| compound | symmetry | case | method | result |
|---|---|---|---|---|
| orthorhombic SiC | I212121 | biaxial ε∥ = -1%, (001) plane | vdW-DF3-opt2 | energy difference ΔE with respect to the unstrained lattice 2.224 meV atom⁻¹; average in-plane stress (σxx + σyy)/2 (tensile > 0) -3.097 GPa |
| orthorhombic CsBrF2 | Pnnm | biaxial ε∥ = +1.5%, (010) plane | GGA-PBEsol | energy difference ΔE with respect to the unstrained lattice 0.581 meV atom⁻¹; average in-plane stress (σxx + σyy)/2 (tensile > 0) 0.224 GPa |
| rhombohedral BaSb2Al2O7 | R32 | uniaxially strained by +2.4% along [11-20] | r²SCAN | energy difference ΔE with respect to the unstrained lattice 2.987 meV atom⁻¹; uniaxial stress (tension positive) 2.382 GPa |
| monoclinic Mg2ZnCdSe4 | Cm | biaxial ε∥ = +1%, (010) plane | PET-OMAD-S+D3(BJ) (machine-learned potential) | energy difference ΔE with respect to the unstrained lattice 1.310 meV atom⁻¹; average in-plane stress (σxx + σyy)/2 (tensile > 0) 0.834 GPa |